Computed values

tetragonal O<sub>6</sub>SnSr<sub>2</sub>Ti in P4/mmm, #123 by GW (G0W0 from PBE) => calculated E<sub>g</sub> (direct) 4.764 eV
orthorhombic CoRu<sub>3</sub> in Imm2, #44, -1.5% [010] uniaxial strain by DFT-LDA => total magnetic moment per atom 0.1 μB/atom
TaMoS4 in P-6m2, +2.25% shear strain between [1-100] and [11-20] by SCAN => density of electronic states g(E) within roughly 0.2 eV on either side of the Fermi level 0.374 states/eV per atom
trigonal CrMo<sub>2</sub>N<sub>6</sub>Ta<sub>3</sub> in P3m1, #156, +1% isotropic strain within the (0001) plane by LDA (VWN) => calculated energy gap 0.0 eV
monoclinic Na<sub>2</sub>H<sub>3</sub>CO<sub>4</sub>F in P2<sub>1</sub>/m, #11, -2% isotropic strain within the (010) plane by vdW-DF-cx => effective mass of electrons 0.61 m_e
cubic LaO<sub>6</sub>RbSrTe in F-43m, #216, under an applied pressure of 3 GPa by GGA-PBE => unit-cell edge length a 8.552 Å, density 5.689 g/cm³, mean nearest-neighbor separation 2.201 Å, distance from strontium to the closest atom in its first coordination shell 3.030 Å, longest Sr bond length in the first coordination shell 3.030 Å, volumetric strain -2.454 %
monoclinic GeO<sub>8</sub>SiSn<sub>2</sub> in C2, #5, -0.5% isotropic strain within the (001) plane by GGA-PBEsol => volume per atom 16 Å^3/atom
Cd2GeSiO6 in R3, +1.6% uniaxial strain along [0001] by r²SCAN => lowest zone-centre optic mode frequency (negative when imaginary) 113.4 cm⁻¹, direction-averaged optical dielectric constant 4.019, long-wavelength index of refraction (isotropic average) 2.005, birefringence Δn (n<sub>e</sub> − n<sub>o</sub>) 0.071